Computed values

We ran r2SCAN+rVV10 on a Cl substitutional on S (next to 2 Hf and 1 Zr) in a sheet of HfZrTiS₆ (5.56% Cl-doped) and found that its cell spin magnetic moment is 1 μ_B and its maximum local spin moment is 0.245 μ_B.

We ran r2SCAN on a vanadium substitutional on In in tetragonal silver indium sulfide (1-in-10 replacement) and found that its cell spin magnetic moment is 2 μ_B and its maximum local spin moment is 1.750 μ_B.

We ran PBEsol on a N substitutional on O (site 1 of 3) in SiO₂ (silica) (space group Pnnm) (3.12% N-doped) and found that its cell spin magnetic moment is 1 μ_B and its maximum local spin moment is 0.565 μ_B.

We ran PBEsol on a neutral vanadium-on-Sc antisite defect in ScVO₄ (scandium vanadate) (space group P2/c) (48-atom supercell) and found that its cell spin magnetic moment is 2 μ_B and its maximum local spin moment is 0.970 μ_B.

When a Mn substitutional on Cr in NaCaCrH₆ (space group F4̄3m) (1-in-4 replacement) is calculated with r2SCAN-L, the cell spin magnetic moment is 11 μ_B and the maximum local spin moment is 2.787 μ_B.

When Br substituting for S (next to 1 Pd and 2 Sn) in PdSnS4 (space group C2/m) (1 in 36) is calculated with r2SCAN+D3(BJ), the cell spin magnetic moment is 1 μ_B and the maximum local spin moment is 0.383 μ_B.

When a neutral Fe-on-Se antisite defect in Rb₂FeSe₂O₆ (space group R3̄m) (44-atom supercell) is calculated with vdW-DF-cx (remark: doubtful: the moment doesn't fit the electron count, so bands are partly filled on this k-mesh), the cell spin magnetic moment is 21.89 μ_B and the maximum local spin moment is 3.833 μ_B.

We ran LDA+U on a Ni substitutional on Ta in LiNbO3-type lithium tantalate (1-in-8 replacement) and found that its cell spin magnetic moment is 1 μ_B and its maximum local spin moment is 0.262 μ_B.

When the neutral Ga vacancy (site 1 of 3) in GaAlAs₂ (space group P3m1) (48-atom supercell) is calculated with PBEsol (remark: doubtful: the moment doesn't fit the electron count, so bands are partly filled on this k-mesh), the cell spin magnetic moment is 0.755 μ_B and the maximum local spin moment is 0.106 μ_B.

We ran r2SCAN+rVV10 on Co substituting for Mg in MgAl2O4 spinel (space group Fd-3m) (1 in 8) and found that its cell spin magnetic moment is 3 μ_B and its maximum local spin moment is 2.519 μ_B.

When a Ge substitutional on Ta in Ba₂BiTaO₆ (space group R3̄) (1-in-4 replacement) is calculated with r2SCAN+D3(BJ) (remark: doubtful), the cell spin magnetic moment is 1 μ_B.

When a Cr substitutional on Cd in rocksalt cadmium selenide (1-in-27 replacement) is calculated with r2SCAN0, the cell spin magnetic moment is 3.999 μ_B and the maximum local spin moment is 3.362 μ_B.

When a neutral Nb-on-I antisite defect in NbVI₆ (space group P3̄1m) (24-atom supercell) is calculated with r2SCAN+rVV10, the cell spin magnetic moment is 6 μ_B and the maximum local spin moment is 2.640 μ_B.

We ran HSE06 on Ge substituting for In (next to 1 As and 3 P) in In2Ga4PAs5 (space group P3m1) (1 in 8) (remark: doubtful) and found that its cell spin magnetic moment is 0.000 μ_B and its maximum local spin moment is 0.000 μ_B.

We ran r2SCAN on an Al substitutional on Ni in BaTiNiP₂ (space group I4̄m2) (1-in-5 replacement) (remark: doubtful) and found that its cell spin magnetic moment is 1.093 μ_B.

We ran r2SCAN on a Sn substitutional on Al (site 2 of 2) in Ga₄Al₄PAs₇ (space group R3) (1-in-8 replacement) and found that its cell spin magnetic moment is 0.926 μ_B and its maximum local spin moment is 0.092 μ_B.

When a Ti substitutional on In in In₂Ga₂P₃As (space group Amm2) (1-in-8 replacement) is calculated with r2SCAN, the cell spin magnetic moment is 1 μ_B and the maximum local spin moment is 0.793 μ_B.

We ran r2SCAN on the neutral Br vacancy in Cs₂Rb₂OBr₂ (space group I4/mmm) (35-atom supercell) and found that its cell spin magnetic moment is 1 μ_B and its maximum local spin moment is 0.013 μ_B.

We ran PBEsol on a Nb substitutional on Hf in Hf₂TiGeO₈ (space group P2/m) (1-in-4 replacement) (remark: doubtful) and found that its cell spin magnetic moment is 0.370 μ_B and its maximum local spin moment is 0.108 μ_B.

When a Bi substitutional on Pb (site 1 of 2) in KTlPb₂Br₆ (space group R3) (1-in-6 replacement) is calculated with TASK, the cell spin magnetic moment is 1 μ_B and the maximum local spin moment is 0.459 μ_B.

When a Ba substitutional on K in K₃Ir₂O₆ (space group R3̄) (1-in-12 replacement) is calculated with LDA (remark: doubtful: a missing or small moment may come from starting with too little spin, or none), the cell spin magnetic moment is 0.000 μ_B and the maximum local spin moment is 0.000 μ_B.

We ran r2SCAN on a N substitutional on O (site 1 of 3) in FeSeO₄ (iron(II) selenate) (space group Pmn2₁) (12.5% N-doped) (remark: not the ground state) and found that its cell spin magnetic moment is 9 μ_B and its maximum local spin moment is 3.797 μ_B.

When a W substitutional on Se in Rb₂SeCl₆ (space group Fm3̄m) (1-in-4 replacement) is calculated with N12, the cell spin magnetic moment is 1.999 μ_B and the maximum local spin moment is 1.437 μ_B.

When a Re substitutional on Y in rocksalt yttrium nitride (space group Fm3̄m) (1-in-16 replacement) is calculated with r2SCAN+D3(BJ), the cell spin magnetic moment is 2 μ_B and the maximum local spin moment is 1.365 μ_B.